{"compound": "As2TeS2", "space_group": "P21/c", "method": "r2SCAN+rVV10", "volume [Å³/atom]": 25.9}